Computed values

RhSi in Pnma, solute W atoms, chemical potentials bounded by the elemental phases or spontaneous vacancy formation, competing compounds not considered | r2SCAN (remark: this method missed its lab check; this route is in doubt) | equilibrium activation energy of diffusion by Rh vacancies, from its most stable site (Rh-rich) 6.14 eV | equilibrium activation energy of diffusion by Rh vacancies, from its most stable site (Si-rich) 3.87 eV
RhAl in Pm-3m, solute W atoms, chemical potentials bounded by the elemental phases or spontaneous vacancy formation, competing compounds not considered | optB86b-vdW on r2SCAN geometries (remark: the same calculation in r2SCAN missed its lab check) | equilibrium activation energy of diffusion by Rh vacancies, from its most stable site (Rh-rich) 6.45 eV | equilibrium activation energy of diffusion by Al vacancies, from its most stable site (Rh-rich) 3.11 eV | equilibrium activation energy of diffusion by Rh vacancies, from its most stable site (Al-rich) 3.62 eV | equilibrium activation energy of diffusion by Al vacancies, from its most stable site (Al-rich) 7.20 eV